Computed values

compound & system & functional & remark & min of the two reacting H-O distances at the TS [angstrom] & longer reacting H-O distance at the transition state [angstrom] & min of the two reacting Hf-O distances at the TS [angstrom] & longer reacting Hf-O distance at the transition state [angstrom] \\
\hline
amorphous SiO$_{2}$ surface with an OH density of 4.1 nm⁻² & reaction O-H* + Hf(OtBu)4 → O-Hf(OtBu)3* + tBuOH (Hf(OtBu)4 = tetrakis(tert-butoxo)hafnium) at a full inhibitor layer of acetic acid (bound by AcOH + OH* → C2H3O2* + H2O; 3.4 per nm²), 1.45 nm² periodic slab model & r2SCAN+rVV10 & an unconfirmed saddle; one patch of a glass that a learned potential made; the slab has a lower form & 1.22 & 1.24 & 2.17 & 4.02 \\